According to r2SCAN, Sr2Pd3AuSb4 (space group P-4m2) has a Sr 4d contribution to N(EF) in states per eV per Sr atom of 0.26, a Pd 4d contribution to N(EF) in states per eV per Pd atom of 0.25, an Au 5d contribution to N(EF) in states per eV per Au atom of 0.12, a Sb 5s contribution to N(EF) in states per eV per Sb atom of 0.043 and a Sb 5p contribution to N(EF) in states per eV per Sb atom of 0.44.
At the r2SCAN level, Co3RhSb4 (space group P2/m) shows a Co 3d contribution to N(EF) in states per eV per Co atom of 0.73, a Rh 4d contribution to N(EF) in states per eV per Rh atom of 0.40, a Sb 5s contribution to N(EF) in states per eV per Sb atom of 0.029 and a Sb 5p contribution to N(EF) in states per eV per Sb atom of 0.26.
At the r2SCAN level, Ta4Rh5Ir (space group P-1) shows a Ta 5d contribution to N(EF) in states per eV per Ta atom of 0.92, a Rh 4d contribution to N(EF) in states per eV per Rh atom of 0.45 and an Ir 5d contribution to N(EF) in states per eV per Ir atom of 0.32.
According to r2SCAN, LaYCu2Ge2 (space group P-3m1) has a La 5d contribution to N(EF) in states per eV per La atom of 0.68, a La 4f contribution to N(EF) in states per eV per La atom of 0.029, an Y 4d contribution to N(EF) in states per eV per Y atom of 0.25, a Cu 3d contribution to N(EF) in states per eV per Cu atom of 0.067, a Ge 4s contribution to N(EF) in states per eV per Ge atom of 0.003 and a Ge 4p contribution to N(EF) in states per eV per Ge atom of 0.12.
At the r2SCAN+rVV10 level, Ta2NiTe5 (space group Cmcm) shows a Ni 3d contribution to N(EF) in states per eV per Ni atom of 0.23, a Ta 5d contribution to N(EF) in states per eV per Ta atom of 0.44, a Te 5s contribution to N(EF) in states per eV per Te atom of 0.005 and a Te 5p contribution to N(EF) in states per eV per Te atom of 0.10.
According to r2SCAN, Sr2MnZn3Ge4 (space group P-4m2) has a Sr 4d contribution to N(EF) in states per eV per Sr atom of 0.11, a Mn 3d contribution to N(EF) in states per eV per Mn atom of 0.11, a Zn 3d contribution to N(EF) in states per eV per Zn atom of 0.008, a Ge 4s contribution to N(EF) in states per eV per Ge atom of 0.033 and a Ge 4p contribution to N(EF) in states per eV per Ge atom of 0.22.
At the r2SCAN level, TiAsTe (space group Immm) shows a Ti 3d contribution to N(EF) in states per eV per Ti atom of 0.19, an As 4s contribution to N(EF) in states per eV per As atom of 0.002, an As 4p contribution to N(EF) in states per eV per As atom of 0.056, a Te 5s contribution to N(EF) in states per eV per Te atom of 0.001 and a Te 5p contribution to N(EF) in states per eV per Te atom of 0.089.
According to r2SCAN, Pt2GaSi2 (space group P6_3/mmc) has a Pt 5d contribution to N(EF) in states per eV per Pt atom of 0.19, a Ga 4s contribution to N(EF) in states per eV per Ga atom of 0.033, a Ga 4p contribution to N(EF) in states per eV per Ga atom of 0.22 and a Si 3p contribution to N(EF) in states per eV per Si atom of 0.24.